compound & space group & case & theory & remark & result \\
\hline
In$_{2}$Pt$_{5}$(010) surface & Cccm, No. 66 & 12.2 Å thick film & r²SCAN+SOC & - & density of states within about 0.2 eV of the Fermi level 0.577 states/eV per atom \\
CoAg2Al2 & R3m & - & r²SCAN+rVV10 & - & density of states within about 0.2 eV of the Fermi level 0.315 states/eV per atom; spin polarisation near the Fermi level -6.40 %; largest spin moment on one atom 1.706 μB \\
Y6Bi3TeSe2 & C2/m & (010) surface, 19.2 Å film & BEEF-vdW & - & density of states within about 0.2 eV of the Fermi level 0.527 states/eV per atom \\
LaSb$_{6}$Y$_{5}$(010) surface & C2/m, No. 12 & 13.1 Å thick film & r²SCAN+rVV10 & - & density of states within about 0.2 eV of the Fermi level 0.227 states/eV per atom \\
Al$_{4}$CrRu$_{5}$ & P4/mmm, No. 123 & - & HSE06 & - & density of states within about 0.2 eV of the Fermi level 0.540 states/eV per atom; spin polarisation near the Fermi level 20.57 %; largest spin moment on one atom 2.746 μB \\
IrSn4 & P4/nbm & (100) surface, 6.3 Å film & HSEsol & - & density of states within about 0.2 eV of the Fermi level 0.461 states/eV per atom \\
Ag5Al & - & (10-10) film, about 9 Å thick ({11-20} on the underlying hexagonal axes) & r2SCAN & doubtful & density of states within about 0.2 eV of the Fermi level 0.356 states/eV per atom \\
FeNb2S6 & C2/m & - & rVV10 & - & density of states within about 0.2 eV of the Fermi level 0.324 states/eV per atom; spin polarisation near the Fermi level -46.37 %; largest spin moment on one atom 2.171 μB \\
NbV5 & P-3m1 & (10-10) surface, 14.8 Å film & SOGGA & - & density of states within about 0.2 eV of the Fermi level 1.623 states/eV per atom \\
YNi2Zn4 & - & (100) film, about 10 Å thick (on the ordered crystal's own axes) & r2SCAN & - & density of states within about 0.2 eV of the Fermi level 0.512 states/eV per atom \\
Zr5C4N & Immm & (001) surface, 16.4 Å film & r²SCAN+D3(BJ)-ATM & - & density of states within about 0.2 eV of the Fermi level 0.261 states/eV per atom \\
GeSeTe & Pmm2, No. 25 & two-dimensional (2D) nanosheet, 5-layer-thick film & HSE06+D3(BJ) & - & density of states within about 0.2 eV of the Fermi level 0.187 states/eV per atom \\